Relaxed structures from a DFT study of interstitial O near the interface of amorphous HfO2 on amorphous InGa3Zn2O8

They can include metastable forms and reference structures, such as a clean host or a free molecule. Learned potentials proposed many of the starting structures, and made any amorphous part.

A periodic cell (Ga30Hf40In10O161Zn20, charge -2), relaxed in r2SCAN:
261
Lattice="11 0 0 0 11 0 0 0 25.96" pbc="T T T"
O 8.242 1.427 0.015
O 6.203 8.347 0.009
Ga 0.895 4.896 0.078
Ga 1.762 9.306 0.42
O 0.548 1.322 0.511
O 4.462 0.003 0.721
O 4.482 5.701 0.728
O 10.381 5.958 0.824
Zn 4.834 1.905 0.989
O 3.497 8.491 0.964
O 0.037 8.424 1.148
In 9.796 2.46 1.151
O 7.695 9.92 1.272
O 1.816 5.524 1.636
Zn 7.305 0.828 1.701
O 7.166 5.771 1.7
Zn 6.984 7.887 1.759
Zn 5.658 4.551 2.019
In 9.672 9.756 1.963
O 1.407 10.37 1.986
Ga 4.529 9.75 2.101
Ga 1.475 1.252 2.163
O 3.212 2.036 2.203
O 6.217 2.643 2.199
Ga 0.475 6.824 2.206
In 3.468 6.738 2.415
O 9.324 0.844 2.518
O 0.639 2.999 2.473
O 8.789 7.69 2.509
O 8.97 3.763 2.622
Ga 8.839 5.664 2.62
Zn 2.575 3.853 2.682
O 5.246 8.015 2.889
O 5.878 0.062 3.012
O 1.759 7.822 3.111
O 4.212 4.887 3.386
O 10.589 5.83 3.512
Zn 7.558 2.914 3.617
Zn 4.17 1.041 3.689
Ga 1.738 9.634 3.698
O 3.569 10.109 3.666
Ga 0.118 4.093 3.887
O 1.192 0.693 4.112
O 10.103 9.635 4.098
O 8.227 5.939 4.445
In 10.091 0.775 4.524
Ga 6.75 10.635 4.54
O 1.855 4.293 4.608
In 8.914 7.932 4.604
Ga 5.357 7.845 4.747
O 3.472 6.887 4.923
O 6.991 8.866 4.866
O 8.039 0.931 5.022
O 10.241 2.952 5.058
O 6.636 3.482 5.171
Ga 3.45 5.022 5.164
O 3.7 1.991 5.251
Ga 7.173 5.131 5.644
O 1.595 9.251 5.556
O 5.874 6.402 5.756
O 5.847 0.26 6.033
In 1.921 1.28 6.002
Zn 5.07 2.861 6.208
Ga 2.725 7.989 6.168
O 4.527 8.661 6.426
O 9.704 7.881 6.532
O 10.825 0.328 6.6
Zn 10.962 9.332 6.589
Ga 7.461 1.106 6.809
Ga 10.438 3.367 6.821
O 4.072 4.497 6.857
Ga 4.721 10.364 7.136
O 1.076 2.671 7.322
O 10.507 5.112 7.335
O 3.007 0.01 7.387
O 7.903 5.163 7.369
Zn 5.639 7.232 7.434
O 6.313 2.306 7.639
O 9.099 2.288 7.626
Ga 9.114 6.57 7.668
O 2.007 7.39 7.745
O 8.297 10.74 7.841
Ga 9.937 0.579 8.249
Zn 0.92 5.836 8.295
O 7.382 7.617 8.276
In 7.701 3.563 8.741
O 0.363 9.782 8.66
O 5.748 10.362 8.659
Ga 4.211 4.631 8.78
O 4.537 6.622 8.905
Ga 7.441 9.393 8.886
Ga 2.161 10.31 8.874
Zn 1.758 2.62 9.036
Zn 5.466 1.519 9.224
O 3.76 2.839 9.169
O 10.2 6.853 9.258
Ga 2.847 7.361 9.464
O 5.998 4.582 9.622
O 2.364 5.43 9.615
O 3.436 9.157 9.554
O 1.926 0.737 9.968
Ga 10.717 8.65 10.02
O 9.931 0.967 10.083
O 7.189 1.995 10.147
O 8.948 9.288 10.148
In 6.338 6.609 10.183
O 8.878 4.111 10.498
O 6.438 8.811 10.518
O 1.341 7.807 10.62
Ga 4.86 9.868 10.635
Ga 9.565 5.823 10.728
O 4.826 0.689 10.813
O 1.162 3.103 10.795
Ga 8.338 0.887 11.063
Zn 0.513 0.38 11.192
In 3.283 1.972 11.22
O 8.15 6.813 11.211
Ga 1.858 4.789 11.414
Zn 7.248 3.422 11.607
O 3.535 3.989 11.73
O 10.993 5.266 11.716
Ga 7.972 8.761 11.714
O 5.067 6.65 11.845
O 0.06 9.555 11.889
In 10.304 3.09 12.077
O 4.498 9.321 12.342
O 7.779 10.627 12.275
Ga 4.75 5.032 12.526
Ga 1.123 8.001 12.508
O 8.363 2.059 12.557
O 2.104 6.268 12.829
O 2.767 0.864 12.895
O 10.971 1.226 12.857
O 6.257 4.122 12.995
Zn 5.684 8.027 13.151
O 1.247 3.626 13.406
O 10.584 7.342 13.403
O 7.587 8.19 13.401
Zn 10.329 10.364 13.512
Zn 3.467 10.171 13.603
O 9.694 4.17 13.832
Hf 0.263 5.461 13.908
O 2.115 8.578 14.039
Hf 7.473 0.774 14.153
Hf 1.576 1.837 14.159
O 4.306 5.222 14.367
Zn 8.931 7.382 14.533
O 5.8 2.014 14.72
Hf 3.179 6.889 14.703
O 8.928 10.614 14.849
O 4.922 7.904 14.927
Hf 5.736 3.999 15.068
O 0.514 10.729 15.067
O 6.121 10.576 15.233
O 8.544 2.086 15.413
O 3.114 2.461 15.422
O 1.68 5.632 15.393
O 3.279 10.594 15.47
O 7.342 5.021 15.605
O 10.088 5.918 15.632
Hf 9.143 4.061 15.848
O 0.499 2.07 15.867
Hf 4.609 0.974 16.081
O 7.965 7.784 16.149
Hf 9.974 0.793 16.242
Hf 1.593 9.43 16.15
Hf 6.193 8.799 16.362
O 2.753 7.67 16.579
O 0.016 8.084 16.694
O 5.404 3.963 17.041
Hf 1.904 3.039 17.129
O 10.972 4.076 17.052
Hf 0.699 6.175 17.129
O 5.516 7.147 17.532
O 5.972 1.216 17.563
O 10.088 10.322 17.619
Hf 9.145 8.445 17.726
O 3.537 1.855 17.801
O 8.467 4.207 17.751
Hf 6.895 5.591 17.831
O 7.467 9.619 17.829
O 4.915 9.677 17.814
O 2.106 10.181 17.845
O 9.578 1.721 18.021
O 2.2 4.844 18.023
Hf 3.74 7.986 18.421
O 1.176 1.98 18.634
O 8.262 6.819 18.719
Hf 5.281 2.861 18.817
Hf 10.128 3.544 18.943
O 10.767 5.721 18.925
O 1.687 7.454 18.9
Hf 6.259 10.864 19.081
Hf 2.633 0.574 19.272
O 6.093 4.778 19.434
Hf 9.935 0.201 19.491
O 10.165 8.432 19.521
O 3.85 6.397 19.656
O 6.886 2.178 19.802
O 4.603 0.929 19.928
Hf 1.779 5.589 19.997
O 3.243 9.323 20.02
O 8.063 10.823 20.032
O 0.837 10.756 20.116
O 8.925 4.473 20.285
O 4.138 3.455 20.404
O 0.728 3.897 20.43
Hf 1.075 8.738 20.383
O 9.921 1.973 20.503
Hf 9.488 6.484 20.49
O 5.957 9.63 20.776
O 2.391 1.537 21.169
Hf 4.716 5.343 21.238
O 0.453 6.834 21.216
Hf 7.596 3.294 21.299
O 8.089 7.714 21.352
O 9.908 9.999 21.543
Hf 0.6 2.224 21.584
Hf 7.809 9.655 21.73
O 2.659 5.729 21.791
Hf 4.292 9.031 21.891
Hf 4.237 2.007 22.002
O 6.634 4.935 21.988
O 5.241 7.189 22.032
O 2.208 8.601 22.143
O 6.242 2.151 22.512
O 9.121 5.692 22.488
O 4.327 10.957 22.527
O 8.755 2.763 22.89
O 4.256 3.96 22.855
Hf 7.256 6.677 23.011
O 0.571 3.346 23.194
Hf 1.612 6.961 23.212
O 0.421 0.855 23.268
O 10.782 8.24 23.394
O 6.984 8.722 23.424
O 8.377 10.842 23.404
Hf 10.329 10.207 23.466
Hf 9.765 4.316 23.819
O 3.279 1.765 23.985
O 4.162 8.938 24.053
O 0.283 5.771 24.35
O 3.219 6.204 24.29
Hf 7.195 2.189 24.401
O 5.833 5.965 24.496
Hf 4.033 10.911 24.596
O 6.133 0.332 24.747
Hf 1.343 1.981 24.761
Hf 4.142 4.409 24.762
O 8.485 6.822 24.76
O 8.075 4.01 24.933
Hf 7.439 9.842 25.125
O 1.478 7.895 25.169
O 2.093 10.704 25.153
Hf 4.525 7.416 25.345
Hf 10.334 7.536 25.298
O 9.527 9.508 25.291
O 5.508 2.999 25.409
O 10.712 3.488 25.537
O 2.343 3.744 25.497
Zn 7.328 5.56 25.777

A periodic cell (Ga30Hf40In10O161Zn20, charge -1, net moment 1 μB), relaxed in r2SCAN:
261
Lattice="11 0 0 0 11 0 0 0 25.96" pbc="T T T"
Ga 0.889 4.833 0.243
O 0.686 1.354 0.374
Ga 1.772 9.374 0.588
O 4.519 5.694 0.726
O 4.327 10.972 0.67
O 10.213 5.914 0.923
O 0.209 8.374 0.941
O 3.43 8.486 0.903
Zn 4.814 1.859 0.991
In 9.746 2.359 1.105
O 1.829 6.201 1.136
O 7.676 9.886 1.228
Zn 7.268 0.786 1.675
O 7.18 5.858 1.697
Zn 7.038 7.937 1.758
In 9.728 9.749 1.875
O 1.285 4.153 2.031
Zn 5.696 4.594 2.035
O 1.209 10.404 2.03
Ga 1.494 1.23 2.095
O 6.191 2.661 2.148
Ga 4.515 9.744 2.093
Ga 0.461 6.909 2.218
O 3.227 1.896 2.253
O 9.175 0.759 2.446
In 3.422 6.751 2.443
O 8.94 7.771 2.415
O 8.92 3.755 2.49
Ga 8.915 5.648 2.52
O 0.21 2.374 2.786
O 5.228 8.028 2.837
O 5.842 0.037 2.975
Zn 2.913 3.588 3.058
O 1.709 7.898 3.165
O 4.256 4.949 3.427
O 10.641 5.851 3.517
Zn 7.566 2.934 3.564
O 3.488 10.044 3.609
Zn 4.127 0.88 3.818
Ga 0.248 4.093 3.772
Ga 1.585 9.676 3.829
O 10.289 9.675 4.006
O 1.322 0.607 4.253
O 8.235 6.026 4.322
In 10.198 0.94 4.391
In 9.056 7.963 4.534
Ga 6.844 10.663 4.465
O 1.923 4.224 4.702
Ga 5.418 7.899 4.704
O 7.082 8.883 4.722
O 3.455 6.925 4.915
O 8.114 0.969 4.957
O 10.245 3.104 5.038
O 6.663 3.55 5.105
O 3.723 2.055 5.225
Ga 3.469 5.105 5.248
Ga 7.233 5.199 5.557
O 5.891 6.437 5.699
O 1.604 9.256 5.674
O 5.896 0.273 5.942
In 1.953 1.335 6.084
Zn 5.113 2.93 6.162
Ga 2.768 8.017 6.204
O 4.59 8.691 6.38
O 9.722 7.949 6.5
O 10.836 0.409 6.601
Ga 7.5 1.154 6.74
Zn 10.964 9.417 6.667
Ga 10.467 3.472 6.791
O 4.126 4.542 6.889
Ga 4.786 10.396 7.091
O 1.087 2.752 7.344
O 7.915 5.235 7.302
O 3.086 0.059 7.405
O 10.521 5.193 7.376
Zn 5.685 7.227 7.408
O 6.334 2.337 7.573
O 9.109 2.38 7.576
Ga 9.13 6.644 7.648
O 2.082 7.385 7.776
O 8.323 10.807 7.806
Ga 9.931 0.707 8.211
Zn 0.942 5.888 8.346
O 7.412 7.673 8.253
O 5.795 10.425 8.613
In 7.706 3.628 8.676
O 0.434 9.815 8.671
Ga 4.229 4.665 8.819
O 4.582 6.654 8.902
Ga 7.465 9.453 8.857
Ga 2.224 10.344 8.884
Zn 1.779 2.678 9.053
Zn 5.49 1.523 9.169
O 3.79 2.865 9.173
O 10.212 6.939 9.251
Ga 2.89 7.39 9.497
O 6.031 4.616 9.647
O 3.486 9.187 9.58
O 2.404 5.458 9.652
O 1.976 0.781 9.971
Ga 10.742 8.713 10.019
O 9.933 1.04 10.053
O 7.201 2.047 10.071
O 8.958 9.361 10.138
In 6.347 6.661 10.19
O 8.877 4.177 10.453
O 6.438 8.851 10.491
O 1.367 7.846 10.624
Ga 9.569 5.887 10.696
Ga 4.879 9.9 10.681
O 4.885 0.72 10.804
O 1.141 3.141 10.79
Ga 8.32 0.932 11.01
Zn 0.516 0.458 11.145
In 3.343 1.992 11.215
O 8.159 6.872 11.203
Zn 7.203 3.474 11.523
Ga 1.861 4.797 11.452
O 3.558 4.012 11.727
O 10.988 5.331 11.699
Ga 7.965 8.816 11.689
O 5.076 6.702 11.86
O 0.095 9.617 11.858
In 10.257 3.147 12.007
O 7.699 10.687 12.211
O 4.516 9.382 12.393
O 8.335 2.109 12.497
Ga 4.754 5.079 12.522
Ga 1.143 8.049 12.501
O 10.969 1.298 12.82
O 2.115 6.325 12.837
O 2.798 0.933 12.923
O 6.257 4.144 12.973
Zn 5.693 8.072 13.19
O 1.288 3.735 13.344
O 10.589 7.418 13.406
O 7.594 8.257 13.383
Zn 10.359 10.415 13.457
Zn 3.452 10.22 13.641
O 9.705 4.195 13.805
Hf 0.24 5.526 13.876
Hf 7.4 0.807 14.073
Hf 1.552 1.947 14.093
O 2.107 8.622 14.062
O 4.301 5.246 14.37
Zn 8.919 7.462 14.533
O 5.709 2.02 14.676
Hf 3.172 6.919 14.71
O 8.908 10.674 14.723
Hf 5.735 4.011 15.031
O 4.908 7.946 14.96
O 0.517 10.785 15.044
O 8.45 2.134 15.325
O 6.11 10.612 15.257
O 1.65 5.67 15.37
O 3.019 2.443 15.49
O 3.288 10.577 15.533
O 7.318 5.063 15.584
O 10.057 5.953 15.611
O 0.387 2.186 15.748
Hf 9.122 4.083 15.801
Hf 9.926 0.842 16.094
Hf 4.588 0.991 16.099
O 7.934 7.878 16.146
Hf 1.549 9.455 16.149
Hf 6.149 8.859 16.418
O 2.691 7.672 16.598
O 10.98 8.104 16.695
O 5.388 3.917 17.006
O 10.941 4.112 17.044
Hf 1.811 2.978 17.147
Hf 0.672 6.203 17.085
O 5.459 7.173 17.536
O 10.1 10.374 17.484
O 5.931 1.194 17.593
O 8.418 4.256 17.706
Hf 9.117 8.482 17.733
Hf 6.833 5.619 17.788
O 9.498 1.824 17.867
O 3.475 1.858 17.88
O 4.923 9.698 17.915
O 7.475 9.689 17.885
O 2.116 10.093 17.889
O 2.168 4.81 18.005
Hf 3.668 8.064 18.432
O 1.018 1.764 18.549
O 8.22 6.832 18.663
Hf 5.26 2.829 18.79
Hf 10.034 3.634 18.891
O 10.729 5.748 18.897
O 1.631 7.493 18.968
Hf 10.054 0.407 19.237
Hf 6.385 10.925 19.201
Hf 2.654 0.485 19.316
O 6.04 4.761 19.39
O 10.116 8.42 19.528
O 3.811 6.439 19.66
O 6.902 2.082 19.776
Hf 1.758 5.6 19.919
O 4.61 0.914 19.975
O 3.231 9.409 20.077
O 8.342 10.789 20.092
O 8.829 4.511 20.247
O 0.745 10.772 20.183
O 0.704 3.877 20.307
O 9.828 2.068 20.446
O 4.158 3.418 20.408
Hf 9.44 6.48 20.445
Hf 0.949 8.748 20.504
O 6.106 9.723 20.892
O 2.339 1.589 21.122
Hf 4.72 5.295 21.163
Hf 7.61 3.221 21.281
O 0.388 6.768 21.258
O 8.018 7.652 21.287
Hf 0.528 2.263 21.525
O 2.636 5.553 21.731
Hf 8.058 9.604 21.77
Hf 4.342 9.017 21.864
O 10.241 9.397 21.921
Hf 4.195 1.984 21.989
O 6.621 4.871 21.95
O 5.264 7.15 21.987
O 2.27 8.399 22.117
O 6.215 2.114 22.473
O 9.11 5.695 22.463
O 4.208 10.936 22.51
O 8.704 2.779 22.922
O 4.242 3.942 22.873
Hf 7.202 6.646 22.929
O 0.458 3.459 23.105
Hf 1.61 6.726 23.08
O 0.399 0.917 23.226
O 7.113 8.691 23.419
O 8.606 10.772 23.397
Hf 10.615 10.126 23.703
Hf 9.655 4.361 23.869
O 3.16 1.692 23.991
O 0.413 8.222 24.017
O 4.245 8.9 24.006
O 3.117 6.328 24.343
Hf 7.103 2.176 24.381
O 5.777 5.949 24.447
O 0.258 5.775 24.465
Hf 1.271 2.186 24.645
Hf 3.916 10.842 24.559
O 6.055 0.299 24.659
O 8.443 6.644 24.706
Hf 4.148 4.451 24.763
O 7.979 3.958 24.982
O 1.937 10.306 24.991
Hf 7.449 9.891 25.083
O 9.494 9.373 25.326
O 5.414 2.963 25.381
O 2.322 3.834 25.384
Hf 10.172 7.349 25.365
Hf 4.571 7.427 25.361
O 10.648 3.494 25.543
Zn 7.204 5.506 25.794
O 8.197 1.298 25.875
O 6.24 8.34 25.921

A periodic cell (Ga30Hf40In10O161Zn20), relaxed in r2SCAN:
261
Lattice="11 0 0 0 11 0 0 0 25.96" pbc="T T T"
Ga 0.867 4.841 0.136
O 0.692 1.321 0.352
Ga 1.797 9.35 0.518
O 4.507 5.736 0.706
O 4.276 10.992 0.659
O 10.29 5.858 0.887
O 0.442 8.115 0.853
O 3.428 8.449 0.884
Zn 4.777 1.876 1.028
In 9.818 2.318 1.001
O 7.696 9.941 1.286
O 1.829 5.496 1.621
Zn 7.315 0.827 1.694
O 7.144 5.881 1.658
Zn 7.024 7.984 1.748
In 9.805 9.741 1.774
O 1.08 10.359 1.915
Ga 1.428 1.267 2.136
Zn 5.728 4.574 2.074
Ga 4.491 9.781 2.087
O 3.171 2.027 2.224
O 6.256 2.612 2.153
O 8.824 3.829 2.179
Ga 0.515 6.734 2.252
O 8.963 7.748 2.324
O 9.352 0.798 2.402
O 0.566 2.982 2.392
In 3.469 6.756 2.421
Ga 8.87 5.74 2.48
Zn 2.597 3.853 2.692
O 5.224 8.081 2.839
O 5.755 0.073 2.987
O 1.712 7.82 3.132
O 4.25 4.916 3.35
O 10.549 5.741 3.503
O 3.359 10.118 3.505
O 9.088 3.366 3.563
Ga 1.5 9.633 3.717
Zn 3.949 0.974 3.8
Zn 7.27 2.626 3.813
Ga 0.108 3.999 3.924
O 10.267 9.591 3.917
O 1.17 0.656 4.034
O 8.106 6.059 4.249
In 10.052 0.762 4.433
O 1.884 4.402 4.491
In 9.002 7.956 4.492
Ga 6.685 10.624 4.486
Ga 5.391 7.855 4.709
O 7.05 8.872 4.727
O 7.977 0.952 4.94
O 3.501 6.934 4.862
Ga 3.471 5.075 5.139
O 6.389 3.599 5.158
O 3.519 1.965 5.344
O 10.791 2.726 5.254
Ga 7.173 5.179 5.523
O 1.584 9.266 5.576
O 5.877 6.441 5.752
O 5.81 0.271 5.97
In 1.702 1.234 6.037
Ga 2.752 8.022 6.137
Zn 4.91 2.877 6.274
O 10.693 0.193 6.449
O 9.732 7.842 6.434
O 4.55 8.709 6.361
Zn 10.996 9.261 6.69
Ga 7.426 1.092 6.804
Ga 10.446 3.339 6.936
O 3.942 4.544 6.867
Ga 4.684 10.407 7.117
O 7.965 5.17 7.228
O 10.581 5.081 7.342
O 2.969 0.026 7.396
Zn 5.649 7.287 7.423
O 8.981 2.309 7.508
O 6.253 2.31 7.587
Ga 9.092 6.611 7.629
O 0.713 2.191 7.719
O 2.026 7.44 7.724
O 8.321 10.783 7.826
Ga 10.011 0.694 8.165
O 7.41 7.653 8.236
Zn 0.927 5.904 8.319
O 5.76 10.413 8.599
In 7.643 3.616 8.657
O 0.391 9.864 8.66
Ga 4.176 4.697 8.792
O 4.544 6.684 8.887
Ga 7.452 9.441 8.854
Ga 2.196 10.357 8.927
Zn 1.842 2.615 9.114
Zn 5.475 1.51 9.198
O 3.779 2.876 9.161
O 10.2 6.91 9.193
Ga 2.855 7.409 9.457
O 5.991 4.647 9.565
O 2.386 5.475 9.625
O 3.468 9.189 9.579
O 9.922 1.033 10.028
Ga 10.72 8.725 10.012
O 2.029 0.739 10.088
O 7.181 2.066 10.085
O 8.949 9.337 10.134
In 6.332 6.659 10.178
O 8.859 4.177 10.412
O 6.432 8.85 10.477
O 1.33 7.854 10.589
Ga 9.559 5.881 10.668
Ga 4.866 9.889 10.684
O 4.9 0.71 10.828
O 1.143 3.152 10.814
Ga 8.32 0.935 10.988
Zn 0.481 0.477 11.148
O 8.153 6.868 11.183
In 3.381 1.996 11.273
Ga 1.858 4.812 11.444
Zn 7.246 3.481 11.547
O 3.567 4.034 11.696
O 10.974 5.34 11.686
Ga 7.96 8.815 11.686
O 5.09 6.703 11.858
O 0.088 9.624 11.852
In 10.276 3.151 12.008
O 7.699 10.693 12.198
O 4.504 9.365 12.391
O 8.37 2.106 12.485
Ga 4.761 5.082 12.519
Ga 1.139 8.064 12.487
O 0.001 1.309 12.842
O 2.112 6.345 12.808
O 2.869 0.971 12.994
O 6.259 4.138 12.97
Zn 5.698 8.07 13.191
O 1.308 3.763 13.352
O 10.59 7.435 13.401
O 7.598 8.258 13.379
Zn 10.376 10.415 13.463
Zn 3.47 10.222 13.655
O 9.716 4.201 13.802
Hf 0.241 5.543 13.866
Hf 7.417 0.812 14.067
Hf 1.573 1.978 14.103
O 2.11 8.633 14.054
O 4.303 5.258 14.36
Zn 8.928 7.477 14.531
O 5.733 2.032 14.686
Hf 3.179 6.938 14.698
O 8.917 10.678 14.722
Hf 5.731 4.021 15.036
O 4.919 7.957 14.963
O 0.52 10.778 15.051
O 8.476 2.142 15.318
O 6.122 10.622 15.251
O 1.657 5.695 15.353
O 3.051 2.474 15.504
O 3.3 10.584 15.547
O 7.322 5.068 15.583
O 10.065 5.964 15.606
O 0.429 2.174 15.771
Hf 9.127 4.097 15.795
Hf 9.943 0.849 16.091
Hf 4.605 0.999 16.099
O 7.948 7.886 16.15
Hf 1.564 9.464 16.153
Hf 6.166 8.872 16.413
O 2.707 7.681 16.593
O 10.992 8.113 16.698
O 5.405 3.945 17.019
O 10.959 4.123 17.036
Hf 0.686 6.213 17.072
Hf 1.836 2.992 17.155
O 5.479 7.189 17.539
O 10.114 10.386 17.488
O 5.953 1.211 17.593
O 8.438 4.275 17.709
Hf 9.134 8.496 17.731
Hf 6.849 5.634 17.789
O 9.523 1.839 17.863
O 3.497 1.869 17.887
O 4.942 9.717 17.913
O 7.493 9.704 17.884
O 2.13 10.097 17.9
O 2.188 4.833 18
Hf 3.69 8.08 18.423
O 1.043 1.786 18.572
O 8.239 6.849 18.672
Hf 5.282 2.842 18.787
Hf 10.056 3.652 18.882
O 10.752 5.766 18.893
O 1.658 7.513 18.972
Hf 10.076 0.425 19.235
Hf 6.412 10.939 19.198
Hf 2.683 0.495 19.312
O 6.076 4.772 19.404
O 10.138 8.438 19.53
O 3.842 6.457 19.662
O 6.924 2.097 19.777
Hf 1.787 5.622 19.908
O 4.641 0.931 19.979
O 3.263 9.426 20.077
O 8.367 10.809 20.1
O 0.771 10.798 20.186
O 0.734 3.901 20.303
O 8.862 4.531 20.259
O 9.849 2.09 20.439
O 4.19 3.438 20.416
Hf 9.467 6.503 20.434
Hf 0.97 8.774 20.494
O 6.141 9.738 20.899
O 2.38 1.596 21.121
Hf 4.752 5.317 21.161
Hf 7.625 3.247 21.264
O 0.414 6.787 21.253
O 8.055 7.681 21.302
Hf 0.568 2.274 21.488
O 2.668 5.577 21.729
Hf 4.377 9.041 21.846
Hf 8.1 9.627 21.781
O 10.272 9.446 21.915
Hf 4.226 2.003 21.981
O 6.651 4.896 21.963
O 5.294 7.173 21.997
O 2.291 8.431 22.12
O 6.24 2.133 22.491
O 9.141 5.723 22.481
O 4.247 10.957 22.507
O 8.72 2.781 22.907
O 4.262 3.962 22.89
Hf 7.231 6.679 22.931
O 0.504 3.458 23.084
Hf 1.642 6.756 23.05
O 0.435 0.925 23.199
O 7.153 8.726 23.444
O 8.67 10.753 23.454
Hf 10.667 10.144 23.71
Hf 9.684 4.338 23.815
O 3.197 1.708 23.996
O 0.367 8.208 23.961
O 4.258 8.913 23.991
Hf 7.101 2.204 24.39
O 5.788 5.958 24.441
O 3.098 6.341 24.387
O 0.306 5.778 24.461
Hf 3.938 10.85 24.544
Hf 1.304 2.162 24.621
O 6.073 0.313 24.68
O 8.433 6.679 24.732
Hf 4.154 4.469 24.776
O 1.929 10.297 24.924
O 8.034 3.954 24.993
Hf 7.494 9.943 25.111
Hf 4.617 7.446 25.334
O 5.434 2.995 25.425
O 2.337 3.812 25.44
Hf 10.192 7.349 25.351
O 10.692 3.475 25.479
O 9.597 9.419 25.462
O 8.224 1.274 25.847
Zn 7.213 5.494 25.769
O 6.252 8.409 25.929
